{"compound": "Sr6Ag3AlSn2", "space_group": "C2", "system": "+1% uniaxial strain along [001]", "method": "r2SCAN meta-GGA", "mean density of states in a window of roughly ±0.4 eV centred on E_F [states/eV per atom]": 0.649, "energy relative to the unstrained structure [meV atom⁻¹]": 0.514, "tension-positive uniaxial stress [GPa]": 0.418}
{"compound": "tetragonal HRbS", "space_group": "I4/m", "method": "r2SCAN meta-GGA", "lowest optical phonon frequency at Γ (imaginary shown as negative) [1/cm]": 45.61, "average ε_∞": 3.115, "direction-averaged n(0)": 1.765}
{"compound": "tetragonal NbRbSe₄Tl₂", "space_group": "I4̄2m", "method": "PBEsol+DMFT", "largest long-lived d-shell local moment in the paramagnetic state [μB]": 0.000, "highest instantaneous on-site magnetic moment of the d electrons [μB]": 1.672}
{"compound": "Rb2GeF4Br2", "space_group": "I4/mmm", "system": "+2.25% biaxial strain in the (100) plane", "method": "PET-MAD-S 1.6+D3(BJ) (machine-learned potential)", "energy relative to the unstrained structure [meV atom⁻¹]": 2.840, "average in-plane stress (σ_xx + σ_yy)/2 (tensile > 0) [GPa]": 0.797}
{"compound": "Cs2AuScH6", "space_group": "Cm", "method": "DFT (PBEsol)", "mean atomic volume [Å³/atom]": 21.5}
{"compound": "Au2Cu", "space_group": "P-1", "method": "r2SCAN meta-GGA", "calculated E_g [eV]": 0.00}
{"compound": "tetragonal In₂Se₄Zn", "space_group": "P4̄2m", "method": "DFT (PBEsol)", "effective mass of electrons [mₑ]": 0.11}
{"compound": "rhombohedral Al₃Ca₂Cu", "space_group": "R3̄m", "method": "r2SCAN+SOC", "formation energy per atom [eV atom⁻¹]": -0.32}
{"compound": "rhombohedral SSc₂Se", "space_group": "R3̄m", "method": "vdW-DF-cx", "mean density of states in a window of roughly ±0.2 eV centred on E_F [states/eV per atom]": 0.516, "Fermi velocity averaged over the Fermi surface [10⁵ m/s]": 3.991}
{"compound": "hexagonal B₄TiZr", "space_group": "P6/mmm", "method": "r2SCAN meta-GGA", "mean atomic volume [Å³/atom]": 9.4}
{"compound": "orthorhombic InN₃ScY", "space_group": "Imm2", "method": "r2SCAN+rVV10", "effective mass of electrons [mₑ]": 0.42}
{"compound": "cubic HfMo₂Ta", "space_group": "Fm3̄m", "method": "SCAN", "mean atomic volume [Å³/atom]": 17.0}